DFT-r2SCAN gives YMgGe (space group Pnma, No. 62) a 4d-projected local density of states at the Fermi level per eV per yttrium atom of 0.97, a 4s-projected local density of states at the Fermi level per eV per germanium atom of 0.012 and a 4p-projected local density of states at the Fermi level per eV per germanium atom of 0.12.

DFT-r2SCAN predicts that LaAg2Al2 (space group P4/nmm, No. 129) has a 5d-projected local density of states at the Fermi level per eV per lanthanum atom of 1.22, a 4f-projected local density of states at the Fermi level per eV per lanthanum atom of 0.088, a 4d-projected local density of states at the Fermi level per eV per silver atom of 0.086 and a 3p-projected local density of states at the Fermi level per eV per aluminum atom of 0.62.

DFT-r2SCAN gives Ni2GeS3 (space group Cc, No. 9) a 3d-projected local density of states at the Fermi level per eV per nickel atom of 1.17, a 4s-projected local density of states at the Fermi level per eV per germanium atom of 0.042, a 4p-projected local density of states at the Fermi level per eV per germanium atom of 0.11 and a 3p-projected local density of states at the Fermi level per eV per sulfur atom of 0.32.

r²SCAN+rVV10 predicts that InSn2Bi (space group R3m, No. 160) has a 5s-projected local density of states at the Fermi level per eV per indium atom of 0.088, a 5p-projected local density of states at the Fermi level per eV per indium atom of 0.28, a 5s-projected local density of states at the Fermi level per eV per tin atom of 0.078, a 5p-projected local density of states at the Fermi level per eV per tin atom of 0.39, a 6s-projected local density of states at the Fermi level per eV per bismuth atom of 0.041 and a 6p-projected local density of states at the Fermi level per eV per bismuth atom of 0.39.

DFT-r2SCAN gives Ba3Ag3In2 (space group Cmcm, No. 63) a 5d-projected local density of states at the Fermi level per eV per barium atom of 0.83, a 4d-projected local density of states at the Fermi level per eV per silver atom of 0.044, a 5s-projected local density of states at the Fermi level per eV per indium atom of 0.042 and a 5p-projected local density of states at the Fermi level per eV per indium atom of 1.01.

DFT-r2SCAN predicts that Fe2ZrIn (space group Pmma, No. 51) has a 3d-projected local density of states at the Fermi level per eV per iron atom of 0.49, a 4d-projected local density of states at the Fermi level per eV per zirconium atom of 0.62, a 5s-projected local density of states at the Fermi level per eV per indium atom of 0.034 and a 5p-projected local density of states at the Fermi level per eV per indium atom of 0.27.

DFT-r2SCAN gives ZrTiPdAg (space group P4mm) a 4d-projected local density of states at the Fermi level per eV per zirconium atom of 0.39, a 3d-projected local density of states at the Fermi level per eV per titanium atom of 0.72, a 4d-projected local density of states at the Fermi level per eV per palladium atom of 0.085 and a 4d-projected local density of states at the Fermi level per eV per silver atom of 0.028.

DFT-r2SCAN gives Hf3AlB8 (space group P6/mmm, No. 191) a 5d-projected local density of states at the Fermi level per eV per hafnium atom of 0.29, a 3p-projected local density of states at the Fermi level per eV per aluminum atom of 0.042 and a 2p-projected local density of states at the Fermi level per eV per boron atom of 0.060.

DFT-r2SCAN predicts that beta-DyAl3 (space group R-3m) has a 5d-projected local density of states at the Fermi level per eV per dysprosium atom of 0.40 and a 3p-projected local density of states at the Fermi level per eV per aluminum atom of 0.18.

DFT-r2SCAN gives Sc3Mg8 (space group R-3m) a 3d-projected local density of states at the Fermi level per eV per scandium atom of 1.26.

DFT-r2SCAN gives Ti5Fe4Pd (space group P4/mmm, No. 123) a 3d-projected local density of states at the Fermi level per eV per titanium atom of 0.49, a 3d-projected local density of states at the Fermi level per eV per iron atom of 0.66 and a 4d-projected local density of states at the Fermi level per eV per palladium atom of 0.33.

DFT-r2SCAN gives CaPd4Zn2Ga (space group R-3m) a 3d-projected local density of states at the Fermi level per eV per calcium atom of 0.33, a 4d-projected local density of states at the Fermi level per eV per palladium atom of 0.23, a 3d-projected local density of states at the Fermi level per eV per zinc atom of 0.010, a 4s-projected local density of states at the Fermi level per eV per gallium atom of 0.15 and a 4p-projected local density of states at the Fermi level per eV per gallium atom of 0.53.

DFT-r2SCAN predicts that Zr7In3 (space group C2/m, No. 12) has a 4d-projected local density of states at the Fermi level per eV per zirconium atom of 1.21, a 5s-projected local density of states at the Fermi level per eV per indium atom of 0.024 and a 5p-projected local density of states at the Fermi level per eV per indium atom of 0.31.

r²SCAN+rVV10 gives LiCl2F8 (space group C2/c) a 3p-projected local density of states at the Fermi level per eV per chlorine atom of 0.56 and a 2p-projected local density of states at the Fermi level per eV per fluorine atom of 0.19.

r²SCAN+rVV10 predicts that Rb2Cu2AuBr6 (space group C2/m) has a 3d-projected local density of states at the Fermi level per eV per copper atom of 0.25, a 5d-projected local density of states at the Fermi level per eV per gold atom of 0.55 and a 4p-projected local density of states at the Fermi level per eV per bromine atom of 0.20.

DFT-r2SCAN predicts that YZnIn (space group P-6m2) has a 4d-projected local density of states at the Fermi level per eV per yttrium atom of 1.09, a 3d-projected local density of states at the Fermi level per eV per zinc atom of 0.014, a 5s-projected local density of states at the Fermi level per eV per indium atom of 0.009 and a 5p-projected local density of states at the Fermi level per eV per indium atom of 0.27.

DFT-r2SCAN gives Ba2Mg2Ga (space group C2/c, No. 15) a 5d-projected local density of states at the Fermi level per eV per barium atom of 0.72, a 4s-projected local density of states at the Fermi level per eV per gallium atom of 0.018 and a 4p-projected local density of states at the Fermi level per eV per gallium atom of 0.68.

DFT-r2SCAN predicts that Sc4ZrNi (space group P4/mmm, No. 123) has a 3d-projected local density of states at the Fermi level per eV per scandium atom of 1.00, a 4d-projected local density of states at the Fermi level per eV per zirconium atom of 1.08 and a 3d-projected local density of states at the Fermi level per eV per nickel atom of 0.57.

r²SCAN+rVV10 gives KYbGeSe4 (space group P21, No. 4) a 5d-projected local density of states at the Fermi level per eV per ytterbium atom of 0.046, a 4f-projected local density of states at the Fermi level per eV per ytterbium atom of 1.68, a 4s-projected local density of states at the Fermi level per eV per germanium atom of 0.004, a 4p-projected local density of states at the Fermi level per eV per germanium atom of 0.011 and a 4p-projected local density of states at the Fermi level per eV per selenium atom of 0.27.

DFT-r2SCAN predicts that CaPd2Zn9 (space group P6/mmm, No. 191) has a 3d-projected local density of states at the Fermi level per eV per calcium atom of 0.54, a 4d-projected local density of states at the Fermi level per eV per palladium atom of 0.22 and a 3d-projected local density of states at the Fermi level per eV per zinc atom of 0.006.

DFT-r2SCAN gives YFeGa4 (space group P21/m, No. 11) a 4d-projected local density of states at the Fermi level per eV per yttrium atom of 0.29, a 3d-projected local density of states at the Fermi level per eV per iron atom of 0.73, a 4s-projected local density of states at the Fermi level per eV per gallium atom of 0.041 and a 4p-projected local density of states at the Fermi level per eV per gallium atom of 0.15.

DFT-r2SCAN predicts that BaCu2As2 (space group P4/mmm, No. 123) has a 5d-projected local density of states at the Fermi level per eV per barium atom of 0.42, a 3d-projected local density of states at the Fermi level per eV per copper atom of 0.14, a 4s-projected local density of states at the Fermi level per eV per arsenic atom of 0.033 and a 4p-projected local density of states at the Fermi level per eV per arsenic atom of 0.45.

DFT-r2SCAN gives CaY2Cu2Al7 (space group R-3m, No. 166) a 3d-projected local density of states at the Fermi level per eV per calcium atom of 0.33, a 4d-projected local density of states at the Fermi level per eV per yttrium atom of 0.89, a 3d-projected local density of states at the Fermi level per eV per copper atom of 0.063 and a 3p-projected local density of states at the Fermi level per eV per aluminum atom of 0.24.

DFT-r2SCAN predicts that Hf2TiPd2Cu2As4 (space group Pm, No. 6) has a 5d-projected local density of states at the Fermi level per eV per hafnium atom of 0.74, a 3d-projected local density of states at the Fermi level per eV per titanium atom of 1.10, a 4d-projected local density of states at the Fermi level per eV per palladium atom of 0.21, a 3d-projected local density of states at the Fermi level per eV per copper atom of 0.090, a 4s-projected local density of states at the Fermi level per eV per arsenic atom of 0.015 and a 4p-projected local density of states at the Fermi level per eV per arsenic atom of 0.14.